r2SCAN+rVV10 predicts that ordered InAs0.875P0.125 in F-43m, #216 has a vdW-corrected r2SCAN ω_min over optical modes at Γ and cell-doubling modes of 36 cm⁻¹.